Simulation summary

* scandium sulfide Sc6S5 (C2/m, monoclinic): DFT (r2SCAN) (remark: −1.56 eV on another face) DFT-r2SCAN OH adsorption energy -1.93 eV